{"formula": "Ir(acac)3 adsorbed on Ir(111) precovered with 3.7 NH per nm²", "case": "1.61 nm² cell, acac: acetylacetonate", "xc": "r²SCAN+rVV10//rev-vdW-DF2", "remark": "the same calculation in rev-vdW-DF2 missed its lab check on clean surfaces; the search may have missed a lower arrangement of the layer", "adsorption energy E_ads (negative = bound) [eV]": -1.47}
{"formula": "HCHO/W(110)", "xc": "r²SCAN+rVV10//rev-vdW-DF2", "remark": "the same calculation in rev-vdW-DF2 missed its lab check", "adsorption energy E_ads (negative = bound) [eV]": -2.85, "ΔE_f (vs. CH₄(g), H₂O(g), H₂(g)) [eV]": -0.24}